With PBEsol on rescaled r2SCAN geometries, we obtain for the bound S–vacancy pair, with the vacancy on the Al site, in CoAl (cobalt aluminide) (Pm3̄m) (remark: not checked against measurements; run without spin, though r2SCAN would give the crystal moments; the small cell strains the interstitial, raising its energy) a base-10 logarithm of the number of vacancies per host atom needed to bind half of the sulfur atoms at 100 °C of -80.2, a base-10 logarithm of the number of vacancies per host atom needed to bind half of the sulfur atoms at 400 °C of -44.5 and a base-10 logarithm of the number of vacancies per host atom needed to bind half of the sulfur atoms at 800 °C of -28.0.
With r²SCAN, we obtain for N on O's site in a stack of amorphous SiO₂ between Mo(110) electrodes with 1.8 more O per nm² (8.9 Å from the electrode's outer plane at interface 1, in the amorphous SiO2, at a site bonded to 2 Si, 8.9×10¹³ per cm²) (remark: one site in one model) a charge state at the electrode Fermi level of -1 e, a defect-to-electrode electron transfer (Bader charge analysis) of -0.35, a net Bader charge of the N atom of -2.27 e and a shortest bond distance from the N atom, to a neighboring Si of 1.61 angstrom.
With ωB97X-D3(BJ), we obtain for gaseous ZrEtCl3⁺ (doublet, cation of: trichloro(ethyl)zirconium) a center–ligand internuclear distance R(Zr–C) of 2.442 angstrom, a center–ligand internuclear distance R(Zr–Cl) of 2.271 angstrom, a smallest angle subtended at zirconium by its carbon and chlorine neighbours of 99 °, a maximum C-Zr-Cl angle of 113 °, a narrowest Cl–Zr–Cl angle of 111 ° and a largest Cl–Zr–Cl bond angle of 114 °.
With r2SCAN-D4//ωB97X-D3(BJ), we obtain for the gas-phase dissociative ionization e⁻ + GeH2(OH) → GeH(OH) + H⁺ + 2 e⁻ (remark: not checked against measurements) a thermodynamic energy threshold E_thr at 0 K of 15.53 eV.
Calculations on Y-substituted polar orthorhombic ZrO₂ with Y on 6.25% of cation sites and 1.56% of the O sites vacant to compensate it ((001) film at 0% biaxial strain, one quasi-random Zr30Y2O63 cell, single domain, axis 1 the long one and 3 along the polarization as counted from fluorite) with GGA-PBEsol (remark: not checked against measurements) yield a clamped-film piezoelectric coefficient d33,f along the film normal of -3.89 pm/V.
With HSE, we obtain for an O atom (bonded to 2 Si at 1.63 to 1.66 Å with an angle of 133°; 1.2 Å into the Si from the interface) in a stack of Si(001)–SiO₂ interface model 4 (remark: one small model of the interface) an IAO partial charge on O in the ground state of -0.90 e.
Calculations on aniline adsorbed on bare monoclinic ZrO2(-111) (coverage 0.75 per nm², intact) with r2SCAN+rVV10 yield a substrate deformation energy E_def,sub of 0.23 eV, an energy cost of distorting the adsorbate from its free geometry to its adsorbed geometry of 0.09 eV, an interaction energy between the distorted adsorbate and distorted surface of -2.01 eV and a nonlocal dispersion contribution to the adsorption energy of -0.53 eV.
With r²SCAN, we obtain for a Zn atom (bonded to 4 O; 3.64 Å from the defect) at interstitial H (charge -1; as a hydroxyl; nearest metals Ga at 2.4 Å, Ga at 2.4 Å, Zn at 2.5 Å, In at 3.1 Å and In at 3.2 Å) in a-InGaZnO₄ (cooling rate 3 K/ps) (remark: not checked against measurements; a learned potential made the glass; metals trap two of the electrons, and in HSE06 such forms are almost never as stable as charge +1; includes a lasting rearrangement of the glass; without the cell's charged background, about 0.2 eV higher per unit of positive charge; with the core hole its sign may differ) an initial-state contribution to the Zn 1s binding energy shift from the average over Zn atoms in the defect-free film of 0.07 eV and a defect-induced initial-state shift in the Zn 1s binding energy of the same atom of 0.10 eV.
Calculations on interstitial oxygen atom at the 1/2⟨111⟩ edge dislocation in W (tungsten) (Im3̄m) (Burgers vector 1/2⟨111⟩, line along ⟨112⟩, glide plane (110), one defect per 7.7 Å of line) with GGA-PBEsol (remark: the same calculation in r2SCAN missed its lab check) yield a dislocation binding energy E_b (E_b > 0 means attraction) of 2.80 eV.
With PBE0-D3(BJ)//ωB97X-D3(BJ), we obtain for the gas-phase reaction e + GeHCl → GeH + Cl⁺ + 2e (remark: not checked against measurements) a thermodynamic energy threshold E_thr at 0 K of 17.01 eV.
Calculations on monoclinic (P21/c) Hf0.5Zr0.5O2 with uncompensated vacancies on 1.56% of the O sites (clamped to the polar phase's (111) plane at 0% biaxial strain, in its own lowest orientation, one quasi-random Hf16Zr16O63 cell) with GGA-PBEsol (remark: not checked against measurements; the monoclinic phase is strongly distorted) yield a min(a_pc, b_pc, c_pc) of 5.068 angstrom, a middle pseudocubic lattice parameter of 5.177 angstrom and a maximum pseudocubic lattice parameter of 5.387 angstrom.
With ωB97M-V/C-PCM//B3LYP-D4, we obtain for B–F bond cleavage in [B(OH)₃–F]⁻ via acid hydrolysis with aqueous H₃O⁺ (3 further explicit waters, etchant at 1 mol/L, dissociative path) (remark: this method missed its lab check) a ΔG of the reactant complex vs. separated reactants (25 °C) of -37.0 kJ/mol, a Gibbs energy of the first transition state relative to the separated reactants (B-F breaks and H transfer, 25 °C) of 7.8 kJ/mol, a Gibbs free energy of the intermediate (bond cleaved, nothing in its place) relative to the separated reactants at 25 °C of -36.5 kJ/mol, a free energy of the second transition state (B–O bond formation and hydrogen transfer) with respect to the isolated reactants at 25 °C of -3.5 kJ/mol and a ΔG of the product complex vs. separated reactants (25 °C) of -6.6 kJ/mol.
With transition-state theory on rev-vdW-DF2//r2SCAN+rVV10, we obtain for the reaction N-H* + Ru(dmpd)2 → N-Ru(dmpd)* + Hdmpd (Ru(dmpd)2 = bis(2,4-dimethylpentadienyl)ruthenium) on β-Si₃N₄(0001) with 6.0 × 10¹⁴ cm⁻² OH and 6.0 × 10¹⁴ cm⁻² NH (1.50 nm² cell, gas at 10 Pa) (remark: this method missed its lab check on sticking probabilities; a higher saddle may lie on the way; the slab has a lower form; with estimated vibrations) a log10 of the net rate per site in s⁻¹ at 150 °C, ignoring competing reactions of -20.2, a log10 of the net rate per site in s⁻¹ at 250 °C, ignoring competing reactions of -16.5, a log10 of the net rate per site in s⁻¹ at 350 °C, ignoring competing reactions of -14.0 and a log10 of the net rate per site in s⁻¹ at 450 °C, ignoring competing reactions of -12.2.
Calculations on the surface step CH₃CH₂C(O)CHCHC* + O* → CH₃CHC(O)CHCHC* + OH* on the (211) face of rhodium with r2SCAN+rVV10//rev-vdW-DF2 (remark: not checked against measurements; the slab's lower magnetic state isn't used) yield an energy of reaction with all species adsorbed separately of -0.41 eV.
Calculations on the reaction W(CO)6 → W(CO)5* + CO (neutral ligand's displacement) on α-cristobalite SiO₂(101) with 4.9 single Si-OH groups per nm² (1.63 nm² cell) with transition-state theory on rev-vdW-DF2//r2SCAN+rVV10 (remark: not checked against measurements) yield a base-10 logarithm of the per-site rate (s⁻¹, per free site) of barrier crossing from the gas at 1 Torr and 100 °C of -14.2, a base-10 logarithm of the per-site rate (s⁻¹, per free site) of barrier crossing from the gas at 1 Torr and 200 °C of -11.0, a base-10 logarithm of the per-site rate (s⁻¹, per free site) of barrier crossing from the gas at 1 Torr and 300 °C of -8.9, a base-10 logarithm of the per-site rate (s⁻¹, per free site) of barrier crossing from the gas at 1 Torr and 400 °C of -7.4, a log k (base 10, s⁻¹) referenced to the adsorbed state, T = 100 °C of -7.0 and a log k (base 10, s⁻¹) referenced to the adsorbed state, T = 200 °C of -2.8.
Calculations on an O atom (bonded to 3 In and 1 Ga at 1.87 to 2.26 Å) in amorphous indium-gallium oxide (3:1 In:Ga) (defect-free, quenched sample 4) with LAK on r2SCAN geometries (remark: such values missed their lab check; a learned potential made the glass) yield a ¹⁷O C_Q of -1.91 MHz.